Computed values

MS-B86bl predicts that B4Al3Sb4As3 [R3m, No. 160] (remark: doubtful: it includes the strain energy of another functional's geometry) has a heat of formation of 0.13 eV/atom.

OFR2 predicts that Ta3VW4 [Cmmm, No. 65] (remark: doubtful: it includes the strain energy of another functional's geometry) has a heat of formation of -0.06 eV/atom.

hybrid DFT (HSE06) gives MgLaMn2Al [I-4m2] (remark: doubtful: it relaxed to a cell whose proportions differ from the given one's by over 8%) a heat of formation of -0.02 eV/atom.

MACE-MPA-0 (machine-learned potential) predicts that Ba2CuAgC [P4/mmm, No. 123] has a heat of formation of 0.18 eV/atom.

SevenNet-0 (machine-learned potential) gives R-Nb2O5 [C2/m] a heat of formation of -2.57 eV/atom. Experimentally, Nb2O5 (phase not stated) has a formation enthalpy of -1940 kJ/mol (298 K).

DFT-PBEsol predicts that Zr6GaSi [P-6m2, No. 187] has a heat of formation of -0.39 eV/atom.

hybrid DFT (HSE06) predicts that chromium dinitride [P63/mmc, No. 194] has a heat of formation of 0.00 eV/atom.

TPSS predicts that Ti3Ru [Pm-3n, No. 223] (remark: doubtful: it includes the strain energy of another functional's geometry) has a heat of formation of -0.26 eV/atom.